| formula | case | method | remark | result |
|---|---|---|---|---|
| amorphous HfO2 surface with an OH density of 6.7 nm⁻² | reaction [C8H17S]* + Hf(NMe2)4 → NMe2* + [C8H17S]Hf(NMe2)3 (Hf(NMe2)4 = tetrakis(dimethylamido)hafnium) at a full inhibitor layer of 1-octanethiol (bound by OctSH + OH* → C8H17S* + H2O; 4.2 per nm²), less one molecule per cell,, 1.19 nm² of surface per supercell | optB88-vdW//r2SCAN+rVV10 | not checked against measurements; one patch of a glass that a learned potential made | reaction energy (from the separated reactants to the adsorbed products) -0.37 eV |
| clean Ru(0001) | reaction Rh(acac)3 → C15H20O6Rh* + H* (by C-H scission; Rh(acac)3 = tris(acetylacetonato)rhodium), 1.57 nm² of surface per supercell | r2SCAN+rVV10 | not checked against measurements | reaction energy (from the separated reactants to the adsorbed products, with the surface annealed) -4.27 eV |
| amorphous SiO2 dried to 1.4 free OH per nm², with strained Si atoms exposed | bis(ethylcyclopentadienyl)ruthenium adsorbed on a full inhibitor layer of aniline (bound by aniline → C6H6N* + H*; 1.4 per nm²), cell footprint 1.45 nm², gas pressure set to 10 Pa | transition-state theory on rev-vdW-DF2//r2SCAN+rVV10 | not checked against measurements; one patch of a glass that a learned potential made; the slab has a lower form; with estimated vibrations | log10 of the equilibrium fractional coverage by the intact molecule, ignoring reactions (250 °C) -7.0 |
| bare W(110) | reaction Hf(MeCp)2Me2 → C14H19Hf* + H* (by C-H scission; Hf(MeCp)2Me2 = dimethylbis(methylcyclopentadienyl)hafnium) at a full inhibitor layer of butanethiol (bound by BuSH → C4H9S* + ½ H2; 6.1 per nm²), less one molecule per cell,, 1.48 nm² cell, gas at 10 Pa | transition-state theory on rev-vdW-DF2//r2SCAN+rVV10 | not checked against measurements; a product has no bond to the surface, and might desorb; the reference layer relaxed to a lower form; with estimated vibrations | log10 of the reverse rate constant in s⁻¹ (250 °C) 0.4 |
| pristine (100) surface of TiN | reaction RuCpEt(CO)2 → Ru(C5H5)(CO)2* + Et* (RuCpEt(CO)2 = dicarbonyl(cyclopentadienyl)(ethyl)ruthenium) at a full inhibitor layer of acetylacetone (enol) (bound by Hacac → C5H7O2* + ½ H2; 3.4 per nm²), 1.78 nm² of surface per supercell | r2SCAN+rVV10 | not checked against measurements; from a constrained structure, not a true saddle | transition-state energy (relative to the separated reactants) 4.34 eV; shift of the transition-state energy by the inhibitor (inhibited less uninhibited surface, each at its best site) 4.67 eV |
| bare Cu(110) | reaction MoCl5 → MoCl5* (between the inhibitors) at a full inhibitor layer of butanethiol (bound by BuSH → C4H9S* + ½ H2; 5.6 per nm²), less one molecule per cell,, 1.08 nm² cell | r2SCAN+rVV10 | not checked against measurements; the inhibitors move aside, over an unknown barrier | reaction energy (from the separated reactants to the adsorbed products) -3.19 eV |